Within r2SCAN, NiRh6Pt (P4/mmm) is found to have a free-carrier plasma frequency of 6.68 eV, a root mean square (RMS) electron velocity on the Fermi surface of 4.42 ×10⁵ m/s, a product of electrical resistivity ρ and carrier mean free path λ of 5.42 ×10⁻¹⁶ Ω m², a smallest principal plasma frequency of 6.15 eV, a ħω_p (max) of 6.93 eV and a resistivity scaling figure of merit ρλ for the best axis of 5.08 ×10⁻¹⁶ Ω m².
Ni4CuZn5 (P4/mmm) was studied in r2SCAN, where its free-carrier plasma frequency equals 6.24 eV, its root mean square (RMS) electron velocity on the Fermi surface equals 7.33 ×10⁵ m/s, its product of electrical resistivity ρ and carrier mean free path λ equals 10.2 ×10⁻¹⁶ Ω m², its smallest principal plasma frequency equals 5.50 eV, its ħω_p (max) equals 7.51 eV and its resistivity scaling figure of merit ρλ for the best axis equals 7.95 ×10⁻¹⁶ Ω m².
RuTi₄Zr (C2/m) was studied in r2SCAN, where its free-carrier plasma frequency equals 2.81 eV, its root mean square (RMS) electron velocity on the Fermi surface equals 2.40 ×10⁵ m/s, its product of electrical resistivity ρ and carrier mean free path λ equals 17.1 ×10⁻¹⁶ Ω m², its smallest principal plasma frequency equals 2.45 eV, its ħω_p (max) equals 3.09 eV and its resistivity scaling figure of merit ρλ for the best axis equals 13.9 ×10⁻¹⁶ Ω m².
Within r2SCAN, Y2Cu3Au (Imm2) is found to have a free-carrier plasma frequency of 4.03 eV, a root mean square (RMS) electron velocity on the Fermi surface of 4.96 ×10⁵ m/s, a product of electrical resistivity ρ and carrier mean free path λ of 15.9 ×10⁻¹⁶ Ω m², a smallest principal plasma frequency of 3.42 eV, a ħω_p (max) of 4.38 eV and a resistivity scaling figure of merit ρλ for the best axis of 14.2 ×10⁻¹⁶ Ω m².
Y4Nb2Al3C3 (C2/c) was studied in r2SCAN, where its free-carrier plasma frequency equals 2.33 eV, its root mean square (RMS) electron velocity on the Fermi surface equals 3.28 ×10⁵ m/s, its product of electrical resistivity ρ and carrier mean free path λ equals 31.1 ×10⁻¹⁶ Ω m², its smallest principal plasma frequency equals 1.38 eV, its ħω_p (max) equals 2.75 eV and its resistivity scaling figure of merit ρλ for the best axis equals 22.8 ×10⁻¹⁶ Ω m².
Within r2SCAN, Sc₆GeC₂S₃ (C2/m) is found to have a free-carrier plasma frequency of 2.12 eV, a root mean square (RMS) electron velocity on the Fermi surface of 4.95 ×10⁵ m/s, a product of electrical resistivity ρ and carrier mean free path λ of 55.9 ×10⁻¹⁶ Ω m², a smallest principal plasma frequency of 1.87 eV, a ħω_p (max) of 2.47 eV and a resistivity scaling figure of merit ρλ for the best axis of 38.3 ×10⁻¹⁶ Ω m².
Within r2SCAN, PdRu₆Ta₅ (Immm) is found to have a free-carrier plasma frequency of 2.41 eV, a root mean square (RMS) electron velocity on the Fermi surface of 2.63 ×10⁵ m/s, a product of electrical resistivity ρ and carrier mean free path λ of 24.3 ×10⁻¹⁶ Ω m², a smallest principal plasma frequency of 2.03 eV, a ħω_p (max) of 2.96 eV and a resistivity scaling figure of merit ρλ for the best axis of 14.9 ×10⁻¹⁶ Ω m².
Ba3SrAg (Cm) was studied in r2SCAN, where its free-carrier plasma frequency equals 1.32 eV, its root mean square (RMS) electron velocity on the Fermi surface equals 2.15 ×10⁵ m/s, its product of electrical resistivity ρ and carrier mean free path λ equals 68.2 ×10⁻¹⁶ Ω m², its smallest principal plasma frequency equals 1.14 eV, its ħω_p (max) equals 1.51 eV and its resistivity scaling figure of merit ρλ for the best axis equals 51.2 ×10⁻¹⁶ Ω m².